Formula	Space group	Method	Result	measured
trigonal VBr2 (vanadium(II) bromide)	P-3m1	r2SCAN+U+rVV10	gap slope with pressure -18.4 meV/GPa; computed gap slope with log volume 0.38 eV; computed least direct gap slope with log volume 0.37 eV; log moment slope with log volume 0.05; hydrostatic bulk modulus 20.8 GPa	bulk modulus 23.9 GPa
trigonal RbTlSe	P3m1	r2SCAN+rVV10	hole mass (in the ab plane) 1.3 m_e; hole mass (along c) 0.85 m_e	-